Computed values

formula	symmetry	method	mean Bader basin volume V_Bader of Zr [Å3]	mean Bader basin volume V_Bader of Ni [Å3]	mean Bader basin volume V_Bader of Sn [Å3]	mean Bader basin volume V_Bader of H [Å3]
Zr6NiSn2H10	P-62c	DFT (r2SCAN)	14.4	12.0	28.2	5.5